Computed values

Q: What does r2SCAN give for AgCuGa2Se2Te2 in P1?
A: The lowest optical phonon at the zone centre (negative if imaginary) is 43.63 cm⁻¹.

Task: estimate the r2SCAN+rVV10 result for Mo2SSeTe2 in R3m (+1.2% equibiaxial strain in (0001)).
Answer: energy relative to the unstrained cell 3.819 meV/atom and mean in-plane stress, positive in tension 2.260 GPa